Computed values

According to r2SCAN, monoclinic yttrium oxyorthogermanate (space group C2/c) has a minimum Ge–O interatomic distance of 1.73 angstrom and a minimum Y–O interatomic distance of 2.20 angstrom.
At the r²SCAN+rVV10 level, orthorhombic K(H2S)(SH) (space group Cmc2_1) shows a minimum H–S interatomic distance of 1.35 angstrom and a minimum K–S interatomic distance of 3.24 angstrom.
At the r2SCAN level, monoclinic bismuth tetratitanate (space group C2/c) shows a minimum Ti–O interatomic distance of 1.80 angstrom and a minimum Bi–O interatomic distance of 2.16 angstrom.
According to r2SCAN, LiTa3O8 (space group C2/c) has a minimum Ta–O interatomic distance of 1.86 angstrom and a minimum Li–O interatomic distance of 2.09 angstrom.
According to r²SCAN+rVV10, tetragonal NiFeSe2 (space group P-4m2) has a minimum Fe–Se interatomic distance of 2.38 angstrom and a minimum Ni–Se interatomic distance of 2.38 angstrom.
At the r²SCAN+rVV10 level, Ca3Rh (space group Cmcm) shows a minimum Ca–Rh interatomic distance of 2.86 angstrom.
According to r²SCAN+rVV10, monoclinic AgNb2Se4S2 (space group C2/m) has a minimum Nb–S interatomic distance of 2.47 angstrom, a minimum Ag–S interatomic distance of 2.48 angstrom, a minimum Ag–Se interatomic distance of 2.59 angstrom and a minimum Nb–Se interatomic distance of 2.62 angstrom.
At the r²SCAN+rVV10 level, monoclinic EuCl2·2H2O (space group C2/c) shows a minimum O–H interatomic distance of 0.98 angstrom, a minimum H–Cl interatomic distance of 2.07 angstrom and a minimum Eu–O interatomic distance of 2.64 angstrom.